manganese disilicide (space group No. 123) by PET-OMat-S (machine-learned potential) -> elastic constant C44 77.70 GPa, Poisson's ratio (Hill average) 0.293, longitudinal speed of sound in a polycrystal 7.732 km/s, transverse speed of sound in a polycrystal 4.183 km/s, elastic Debye temperature 586.4 K
Sc4PtNi2Sn (space group R-3m), on the lattice of Sc4PtNi2Ga by MACE-MPA-0 (machine-learned potential) -> elastic constant C44 19.66 GPa, Poisson's ratio (Hill average) 0.399, longitudinal speed of sound in a polycrystal 4.624 km/s, transverse speed of sound in a polycrystal 1.898 km/s, elastic Debye temperature 247.7 K
intermetallic NbMo (space group No. 221) by HSE06 hybrid DFT -> elastic constant C44 37.63 GPa, Poisson's ratio (Hill average) 0.376, longitudinal speed of sound in a polycrystal 5.788 km/s, transverse speed of sound in a polycrystal 2.583 km/s, elastic Debye temperature 341.2 K; vs observed: Nb0.5Mo0.5 (alloy, bcc, Im-3m): Debye temperature = 380 K (calorimetric)
actinium chromium aluminum oxide (Ac₂CrAlO₆) (space group No. 123) by HSE06 hybrid DFT (remark: not the ground state) -> elastic constant C44 138.1 GPa, largest spin moment on one atom 2.526 μB, Poisson's ratio (Hill average) 0.234, longitudinal speed of sound in a polycrystal 6.497 km/s, transverse speed of sound in a polycrystal 3.831 km/s, elastic Debye temperature 555.9 K
In6PAs5 (space group R3) by PET-MAD-S 1.6 (machine-learned potential) -> elastic constant C44 22.21 GPa, Poisson's ratio (Hill average) 0.300, Vickers hardness (empirical estimate) 4.023 GPa, longitudinal speed of sound in a polycrystal 4.145 km/s, transverse speed of sound in a polycrystal 2.217 km/s, elastic Debye temperature 243.0 K
intermetallic Ru₄CuPt₃Al₈ (space group No. 139) by PET-OMat-S (machine-learned potential) -> elastic constant C44 108.5 GPa, Poisson's ratio (Hill average) 0.282, longitudinal speed of sound in a polycrystal 5.653 km/s, transverse speed of sound in a polycrystal 3.114 km/s, elastic Debye temperature 431.0 K
potassium lithium niobium selenide (KLiNb₂Se₆) (space group No. 146) by SevenNet-0 (machine-learned potential) -> elastic constant C44 3.34 GPa, Poisson's ratio (Hill average) 0.322
intermetallic Au₂Bi₃ (space group No. 194) by PET-OMat-S (machine-learned potential) -> elastic constant C44 16.42 GPa, Poisson's ratio (Hill average) 0.439, longitudinal speed of sound in a polycrystal 2.639 km/s, transverse speed of sound in a polycrystal 0.870 km/s, elastic Debye temperature 97.04 K
intermetallic Ti₅RuFe₄ (space group No. 123) by SevenNet-0 (machine-learned potential) -> elastic constant C44 15.10 GPa, Poisson's ratio (Hill average) 0.421, longitudinal speed of sound in a polycrystal 5.567 km/s, transverse speed of sound in a polycrystal 2.055 km/s, elastic Debye temperature 293.7 K
Hf4Cu3 (space group I4/mmm) by PET-OMAD-S (machine-learned potential) -> elastic constant C44 70.21 GPa, Poisson's ratio (Hill average) 0.319, longitudinal speed of sound in a polycrystal 3.836 km/s, transverse speed of sound in a polycrystal 1.978 km/s, elastic Debye temperature 255.7 K
Cu3GaTe4 (space group I-42m), on the lattice of Ag3GaTe4 by PET-OMat-S (machine-learned potential) -> elastic constant C44 17.17 GPa, Poisson's ratio (Hill average) 0.245, longitudinal speed of sound in a polycrystal 2.749 km/s, transverse speed of sound in a polycrystal 1.597 km/s, elastic Debye temperature 166.8 K
Hf4Ru3Zn (space group P4/mmm), on the lattice of Hf4Fe3Zn by SevenNet-l3i5 (machine-learned potential) -> elastic constant C44 52.74 GPa, Poisson's ratio (Hill average) 0.398, longitudinal speed of sound in a polycrystal 4.505 km/s, transverse speed of sound in a polycrystal 1.851 km/s, elastic Debye temperature 246.7 K
Al₆CuLa₆Si₄Zn (space group No. 189) by PET-MAD-S 1.6 (machine-learned potential) -> elastic constant C44 51.55 GPa, Poisson's ratio (Hill average) 0.343
HgZrF6 (space group P-31c) by SevenNet-l3i5 (machine-learned potential) -> elastic constant C44 16.38 GPa, Poisson's ratio (Hill average) 0.114, longitudinal speed of sound in a polycrystal 2.251 km/s, transverse speed of sound in a polycrystal 1.486 km/s, elastic Debye temperature 184.4 K
rubidium lithium rhodium fluoride (RbLiRhF₆) (space group No. 149) by DFT (PBEsol) -> elastic constant C44 13.33 GPa, largest spin moment on one atom 0.589 μB, Poisson's ratio (Hill average) 0.316, longitudinal speed of sound in a polycrystal 3.452 km/s, transverse speed of sound in a polycrystal 1.790 km/s, elastic Debye temperature 235.5 K
SSe₄TeZn₆ (space group No. 156) by Stillinger-Weber (force field) -> elastic constant C44 27.87 GPa, Poisson's ratio (Hill average) 0.317, longitudinal speed of sound in a polycrystal 4.921 km/s, transverse speed of sound in a polycrystal 2.546 km/s, elastic Debye temperature 296.6 K